Relaxed structures from a DFT study of Si on C's site at the 30° Shockley partial in C (Fd-3m)

They can include metastable forms and reference structures, such as a clean host or a free molecule. Learned potentials proposed many of the starting structures, and made any amorphous part.

The defect in the dipole's cell (C575Si, charge -2), relaxed in r2SCAN:
576
Lattice="13.4648 -12.3769 0.6472 12.7765 12.3769 -0.4994 0 0 10.0687" pbc="T T T"
C 7.857 4.354 -0.155
C 7.857 5.915 -0.168
C 10.81 3.853 -0.053
C 16.613 4.389 -0.072
C 12.254 5.911 -0.052
C 16.606 5.917 -0.087
C 9.328 6.431 -0.106
C 18.052 6.432 -0.132
C 9.341 7.983 -0.088
C 9.399 1.783 -0.02
C 13.766 1.803 0.019
C 10.844 2.311 -0.013
C 15.2 2.325 -0.002
C 15.173 3.864 -0.039
C 12.263 4.37 -0.041
C 13.708 6.424 -0.049
C 13.718 7.963 -0.036
C 10.817 8.489 -0.042
C 15.169 8.473 -0.045
C 10.856 10.033 0.006
C 15.194 10.011 -0.01
C 12.33 10.547 0.03
C 8.114 -0.293 0.135
C 12.39 -0.26 0.091
C 16.676 -0.236 0.12
C 9.505 0.237 0.079
C 13.818 0.258 0.077
C 8.14 -1.855 0.205
C 16.828 -1.789 0.198
C 18.01 0.325 0.192
C 18.38 -4.373 0.326
C 6.735 -3.942 0.308
C 6.734 -2.456 0.301
C 5.278 -4.429 0.371
C 19.867 -3.866 0.415
C 19.864 -2.325 0.403
C 3.852 -1.859 0.466
C 21.392 -1.793 0.592
C 3.886 -0.281 0.558
C 2.507 0.251 0.62
C 2.63 1.816 0.739
C 25.879 -0.262 0.759
C 21.525 -0.235 0.773
C 24.456 0.264 0.789
C 20.168 0.364 0.752
C 4.129 2.317 0.804
C 4.16 3.863 0.866
C 20.227 1.859 1.003
C 21.659 2.369 0.952
C 21.675 3.897 0.987
C 5.643 4.357 0.983
C 8.606 3.842 1.144
C 18.784 4.403 1.104
C 18.78 5.926 1.102
C 7.124 6.437 1.059
C 6.025 -0.437 1.201
C 7.182 1.745 1.157
C 8.636 2.295 1.191
C 17.358 2.363 1.226
C 12.998 3.856 1.229
C 17.339 3.888 1.183
C 10.068 4.366 1.183
C 14.444 4.374 1.218
C 10.061 5.914 1.171
C 14.434 5.911 1.206
C 11.525 6.426 1.201
C 15.882 6.426 1.185
C 11.537 7.971 1.217
C 15.887 7.956 1.192
C 13 8.481 1.233
C 11.651 0.252 1.34
C 15.953 0.263 1.347
C 11.588 1.796 1.272
C 15.93 1.816 1.267
C 13.029 2.315 1.265
C 13.036 10.024 1.274
C 14.494 10.539 1.275
C 11.746 -10.545 1.373
C 13.204 -10.029 1.379
C 13.237 -8.486 1.424
C 14.7 -7.975 1.445
C 13.23 -3.861 1.446
C 13.194 -2.32 1.416
C 10.285 -1.817 1.42
C 14.632 -1.801 1.415
C 10.223 -0.272 1.364
C 14.545 -0.254 1.362
C 18.903 -0.218 1.367
C 7.345 0.202 1.352
C 10.345 -7.967 1.458
C 10.35 -6.433 1.473
C 14.711 -6.431 1.467
C 11.797 -5.916 1.457
C 16.174 -5.92 1.502
C 11.785 -4.378 1.452
C 16.165 -4.373 1.496
C 8.884 -3.885 1.493
C 17.628 -3.852 1.541
C 8.859 -2.347 1.464
C 17.595 -2.303 1.501
C 6.008 -1.909 1.548
C 19.06 -1.764 1.542
C 19.118 -6.456 1.629
C 7.454 -5.94 1.553
C 7.449 -4.42 1.552
C 20.597 -4.382 1.707
C 4.556 -3.916 1.654
C 4.572 -2.393 1.669
C 22.078 -3.87 1.806
C 4.739 0.213 1.792
C 22.107 -2.318 1.86
C 23.604 -1.817 1.919
C 1.786 -0.27 1.858
C 0.368 0.258 1.891
C 23.702 -0.253 2.028
C 22.282 0.275 2.066
C 4.865 1.766 2.059
C 22.355 1.836 2.171
C 6.385 2.247 2.306
C 19.522 2.369 2.338
C 6.384 3.823 2.291
C 19.509 3.892 2.332
C 20.955 4.404 2.276
C 7.857 5.915 2.35
C 7.858 4.353 2.363
C 16.616 4.39 2.446
C 16.607 5.919 2.432
C 9.327 6.432 2.412
C 18.055 6.432 2.383
C 9.339 7.986 2.43
C 9.391 1.781 2.5
C 13.768 1.803 2.539
C 18.105 1.833 2.471
C 10.841 2.308 2.506
C 15.204 2.324 2.516
C 10.808 3.852 2.464
C 15.175 3.864 2.479
C 12.263 4.369 2.476
C 12.254 5.911 2.465
C 13.709 6.425 2.468
C 13.72 7.965 2.48
C 10.815 8.49 2.476
C 15.174 8.476 2.47
C 10.853 10.035 2.523
C 15.207 10.017 2.503
C 12.326 10.547 2.546
C 13.913 -10.55 2.623
C 12.393 -0.261 2.613
C 16.735 -0.243 2.607
C 9.465 0.239 2.61
C 13.817 0.257 2.599
C 18.166 0.277 2.589
C 11.031 -10.026 2.655
C 15.386 -10.035 2.651
C 11.061 -8.484 2.697
C 15.423 -8.492 2.704
C 12.515 -7.971 2.693
C 12.524 -6.43 2.712
C 9.624 -5.925 2.745
C 13.979 -5.916 2.72
C 9.614 -4.392 2.739
C 13.968 -4.374 2.715
C 11.053 -3.868 2.71
C 15.421 -3.858 2.731
C 11.022 -2.327 2.681
C 15.384 -2.314 2.696
C 8.117 -1.836 2.727
C 12.454 -1.806 2.662
C 16.831 -1.788 2.708
C 8.022 -0.302 2.662
C 16.898 -7.988 2.757
C 8.18 -6.449 2.785
C 16.91 -6.436 2.78
C 18.381 -5.925 2.85
C 18.379 -4.362 2.839
C 6.715 -3.901 2.829
C 6.701 -2.355 2.821
C 5.276 -4.42 2.888
C 19.855 -3.832 2.911
C 19.851 -2.256 2.896
C 3.887 -1.858 2.979
C 21.378 -1.769 3.114
C 3.992 -0.301 3.061
C 2.555 0.247 3.117
C 2.642 1.812 3.25
C 25.869 -0.261 3.274
C 21.512 -0.219 3.324
C 24.445 0.265 3.307
C 4.135 2.31 3.316
C 4.164 3.862 3.38
C 21.662 2.374 3.482
C 21.677 3.899 3.508
C 5.644 4.358 3.498
C 20.242 0.408 3.637
C 20.239 1.862 3.579
C 18.788 4.401 3.621
C 18.781 5.925 3.617
C 7.121 6.447 3.571
C 7.16 1.737 3.684
C 8.63 2.288 3.71
C 17.376 2.34 3.73
C 8.602 3.839 3.661
C 12.998 3.857 3.745
C 17.348 3.878 3.691
C 10.067 4.364 3.699
C 14.444 4.374 3.734
C 10.061 5.912 3.687
C 14.434 5.911 3.722
C 11.525 6.426 3.717
C 15.88 6.427 3.701
C 11.539 7.97 3.732
C 15.885 7.956 3.71
C 13.003 8.481 3.748
C 18.948 -0.203 3.849
C 11.652 0.251 3.85
C 16.003 0.266 3.849
C 11.589 1.796 3.788
C 15.946 1.812 3.778
C 13.03 2.315 3.781
C 13.041 10.024 3.785
C 14.499 10.539 3.786
C 11.741 -10.545 3.889
C 13.202 -10.028 3.895
C 13.236 -8.485 3.941
C 13.197 -2.318 3.933
C 10.286 -1.817 3.932
C 14.639 -1.799 3.931
C 10.229 -0.271 3.872
C 14.57 -0.255 3.87
C 7.269 0.201 3.937
C 10.345 -7.965 3.976
C 14.7 -7.973 3.962
C 10.351 -6.432 3.991
C 14.711 -6.429 3.984
C 11.798 -5.915 3.975
C 16.176 -5.916 4.019
C 11.786 -4.377 3.969
C 16.168 -4.368 4.013
C 8.885 -3.885 4.004
C 13.232 -3.86 3.963
C 8.861 -2.347 3.975
C 17.602 -2.293 4.014
C 19.118 -6.451 4.144
C 7.454 -5.942 4.06
C 7.449 -4.421 4.057
C 17.632 -3.844 4.057
C 19.065 -1.741 4.051
C 20.593 -4.359 4.216
C 4.552 -3.918 4.175
C 4.563 -2.399 4.204
C 5.983 -1.906 4.158
C 22.077 -3.861 4.322
C 22.104 -2.307 4.376
C 23.61 -1.813 4.438
C 1.801 -0.27 4.36
C 4.66 0.22 4.375
C 0.384 0.259 4.392
C 5.97 -0.433 4.523
C 23.725 -0.251 4.559
C 22.301 0.284 4.605
C 4.844 1.776 4.587
C 22.367 1.846 4.694
C 6.377 2.259 4.826
C 6.381 3.827 4.808
C 20.957 4.416 4.796
C 19.523 2.391 4.87
C 19.509 3.911 4.862
C 7.857 4.355 4.878
C 7.857 5.917 4.862
C 16.606 5.918 4.944
C 9.329 6.432 4.926
C 18.053 6.433 4.897
C 9.343 7.984 4.942
C 9.399 1.783 5.014
C 18.109 1.842 4.984
C 10.844 2.311 5.021
C 15.207 2.323 5.029
C 10.81 3.853 4.981
C 15.176 3.864 4.992
C 12.263 4.37 4.993
C 16.616 4.39 4.955
C 12.254 5.911 4.982
C 13.709 6.424 4.985
C 13.719 7.964 4.997
C 10.821 8.488 4.989
C 15.169 8.474 4.988
C 10.865 10.03 5.035
C 15.195 10.012 5.023
C 13.921 -10.549 5.134
C 12.393 -0.261 5.125
C 16.753 -0.237 5.126
C 9.504 0.237 5.114
C 13.824 0.257 5.109
C 18.184 0.291 5.079
C 13.77 1.802 5.052
C 12.34 10.546 5.06
C 11.04 -10.021 5.175
C 15.391 -10.035 5.164
C 11.066 -8.48 5.214
C 15.426 -8.491 5.219
C 12.519 -7.968 5.209
C 12.527 -6.427 5.228
C 13.982 -5.913 5.237
C 13.971 -4.371 5.232
C 11.053 -3.865 5.227
C 15.425 -3.854 5.249
C 11.021 -2.325 5.198
C 15.391 -2.31 5.214
C 8.14 -1.855 5.239
C 12.456 -1.804 5.178
C 16.84 -1.781 5.225
C 8.114 -0.293 5.169
C 16.9 -7.988 5.273
C 8.18 -6.437 5.302
C 16.912 -6.434 5.296
C 9.625 -5.919 5.263
C 9.614 -4.387 5.256
C 6.735 -3.942 5.341
C 6.734 -2.456 5.334
C 18.383 -5.921 5.366
C 5.279 -4.429 5.402
C 18.382 -4.355 5.355
C 19.857 -3.824 5.428
C 19.855 -2.241 5.418
C 3.852 -1.858 5.498
C 21.385 -1.762 5.634
C 3.887 -0.28 5.59
C 2.509 0.252 5.652
C 25.904 -0.262 5.784
C 24.5 0.264 5.811
C 2.631 1.817 5.772
C 4.13 2.318 5.838
C 21.55 -0.208 5.864
C 4.162 3.865 5.9
C 21.679 2.393 6.001
C 21.687 3.915 6.026
C 5.644 4.36 6.015
C 20.236 1.93 6.107
C 18.781 4.43 6.136
C 18.777 5.941 6.135
C 7.124 6.443 6.083
C 6.025 -0.437 6.234
C 7.181 1.745 6.191
C 8.636 2.295 6.224
C 17.365 2.366 6.236
C 8.606 3.842 6.177
C 17.341 3.893 6.2
C 10.068 4.366 6.216
C 10.062 5.913 6.204
C 14.434 5.911 6.239
C 11.526 6.426 6.234
C 15.882 6.426 6.217
C 11.54 7.97 6.25
C 15.887 7.957 6.226
C 11.589 1.796 6.305
C 15.94 1.819 6.291
C 13.031 2.315 6.297
C 12.999 3.856 6.261
C 14.445 4.374 6.25
C 13.003 8.481 6.266
C 13.042 10.024 6.307
C 14.497 10.538 6.309
C 11.765 -10.541 6.401
C 13.215 -10.025 6.41
C 13.2 -2.316 6.45
C 14.643 -1.796 6.447
C 10.224 -0.272 6.398
C 14.567 -0.251 6.379
C 18.898 -0.176 6.364
C 7.345 0.203 6.386
C 11.653 0.252 6.373
C 15.991 0.27 6.36
C 13.243 -8.482 6.457
C 10.353 -7.956 6.493
C 14.704 -7.972 6.478
C 10.355 -6.425 6.507
C 14.714 -6.427 6.501
C 11.801 -5.911 6.491
C 16.178 -5.915 6.536
C 11.788 -4.374 6.486
C 16.171 -4.365 6.53
C 8.885 -3.882 6.527
C 13.234 -3.857 6.48
C 8.86 -2.345 6.498
C 17.607 -2.287 6.536
C 10.286 -1.815 6.454
C 20.26 0.46 6.452
C 7.454 -5.932 6.586
C 7.449 -4.415 6.585
C 17.635 -3.841 6.575
C 6.008 -1.909 6.582
C 19.064 -1.731 6.578
C 19.119 -6.451 6.66
C 20.601 -4.371 6.727
C 4.556 -3.914 6.687
C 4.572 -2.392 6.702
C 22.085 -3.869 6.832
C 4.739 0.214 6.826
C 22.124 -2.321 6.885
C 23.632 -1.821 6.944
C 1.794 -0.27 6.893
C 0.383 0.259 6.925
C 23.792 -0.256 7.04
C 22.432 0.273 7.081
C 4.865 1.766 7.093
C 22.417 1.862 7.199
C 6.385 2.248 7.339
C 6.384 3.824 7.324
C 20.962 4.432 7.311
C 19.511 2.469 7.36
C 19.502 3.951 7.37
C 7.858 4.354 7.395
C 7.858 5.916 7.38
C 9.329 6.43 7.444
C 18.052 6.441 7.417
C 18.114 0.357 7.548
C 9.391 1.782 7.534
C 18.086 1.876 7.48
C 10.841 2.309 7.54
C 15.203 2.325 7.545
C 10.809 3.852 7.498
C 15.175 3.865 7.51
C 12.263 4.369 7.51
C 16.614 4.39 7.474
C 12.254 5.911 7.499
C 16.606 5.92 7.463
C 13.709 6.425 7.502
C 9.343 7.982 7.46
C 13.72 7.965 7.515
C 10.819 8.487 7.509
C 15.174 8.476 7.505
C 15.207 10.017 7.539
C 12.398 -0.259 7.641
C 16.736 -0.219 7.64
C 9.465 0.24 7.644
C 13.826 0.259 7.624
C 13.77 1.804 7.568
C 10.863 10.031 7.555
C 12.334 10.546 7.582
C 13.921 -10.549 7.657
C 11.065 -10.01 7.685
C 15.39 -10.034 7.685
C 11.078 -8.471 7.73
C 15.426 -8.491 7.738
C 12.525 -7.963 7.726
C 12.53 -6.423 7.745
C 13.973 -4.369 7.749
C 11.056 -3.864 7.744
C 11.024 -2.325 7.714
C 15.397 -2.307 7.733
C 12.458 -1.804 7.695
C 16.852 -1.773 7.749
C 8.022 -0.301 7.696
C 16.9 -7.987 7.791
C 8.184 -6.433 7.819
C 16.912 -6.435 7.813
C 9.629 -5.915 7.78
C 13.984 -5.911 7.754
C 9.617 -4.386 7.773
C 15.428 -3.852 7.766
C 8.117 -1.835 7.761
C 18.384 -5.923 7.883
C 5.274 -4.416 7.922
C 18.384 -4.359 7.871
C 6.715 -3.898 7.863
C 19.871 -3.843 7.934
C 6.7 -2.354 7.856
C 19.88 -2.281 7.943
C 3.887 -1.858 8.014
C 20.448 0.494 8.011
C 21.428 -1.779 8.135
C 3.992 -0.301 8.097
C 2.556 0.247 8.154
C 25.889 -0.261 8.314
C 21.683 -0.207 8.281
C 24.48 0.266 8.339
C 2.643 1.812 8.285
C 4.135 2.31 8.351
C 4.164 3.861 8.414
C 20.293 1.934 8.502
C 21.702 2.417 8.499
C 21.698 3.927 8.538
C 5.645 4.357 8.532
C 7.124 6.441 8.604
C 7.16 1.738 8.718
C 8.63 2.289 8.744
C 8.602 3.839 8.695
C 17.34 3.887 8.727
C 10.067 4.364 8.734
C 18.779 4.425 8.655
C 10.061 5.912 8.722
C 18.776 5.938 8.655
C 15.88 6.425 8.736
C 15.885 7.955 8.746
C 11.59 1.797 8.821
C 15.933 1.818 8.812
C 13.03 2.316 8.814
C 17.356 2.352 8.765
C 12.998 3.857 8.779
C 14.444 4.374 8.768
C 14.434 5.911 8.757
C 11.525 6.425 8.752
C 11.539 7.969 8.768
C 13.002 8.481 8.784
C 13.04 10.024 8.823
C 14.498 10.538 8.824
C 11.759 -10.541 8.923
C 13.211 -10.026 8.931
C 10.23 -0.27 8.905
C 14.562 -0.251 8.9
C 11.655 0.252 8.882
C 15.983 0.274 8.884
C 13.241 -8.483 8.976
C 14.702 -7.973 8.997
C 10.359 -7.949 9.009
C 10.358 -6.422 9.025
C 14.712 -6.43 9.018
C 11.802 -5.909 9.009
C 11.789 -4.373 9.003
C 16.167 -4.373 9.048
C 8.886 -3.883 9.039
C 13.233 -3.857 8.997
C 8.861 -2.346 9.01
C 13.198 -2.316 8.966
C 10.287 -1.816 8.966
C 14.639 -1.797 8.964
C 7.269 0.201 8.971
C 7.454 -5.934 9.096
C 16.175 -5.919 9.053
C 7.449 -4.417 9.093
C 17.628 -3.854 9.094
C 17.616 -2.306 9.066
Si 19.18 -0.108 9.053
C 19.119 -6.453 9.178
C 4.551 -3.918 9.211
C 4.562 -2.399 9.24
C 5.983 -1.906 9.193
C 19.129 -1.888 9.161
C 20.601 -4.375 9.252
C 22.083 -3.871 9.353
C 22.12 -2.323 9.407
C 1.799 -0.271 9.401
C 4.66 0.22 9.41
C 0.381 0.258 9.435
C 23.615 -1.818 9.47
C 5.97 -0.434 9.558
C 23.726 -0.251 9.579
C 22.313 0.284 9.61
C 4.844 1.775 9.622
C 22.373 1.851 9.721
C 6.381 3.827 9.843
C 20.957 4.415 9.826
C 6.377 2.259 9.86
C 19.513 2.383 9.872
C 19.505 3.906 9.874
C 18.065 1.856 10.044
C 13.919 -10.55 10.173
C 11.043 -10.02 10.207
C 15.39 -10.037 10.201
C 11.068 -8.478 10.249
C 12.519 -7.968 10.245
C 11.02 -2.325 10.232
C 15.384 -2.316 10.248
C 12.454 -1.805 10.212
C 15.425 -8.493 10.254
C 16.899 -7.991 10.308
C 8.179 -6.438 10.337
C 12.527 -6.428 10.263
C 16.91 -6.44 10.331
C 9.625 -5.919 10.297
C 13.98 -5.915 10.271
C 9.613 -4.387 10.291
C 13.968 -4.374 10.266
C 11.053 -3.865 10.262
C 15.421 -3.859 10.283
C 18.38 -5.93 10.402
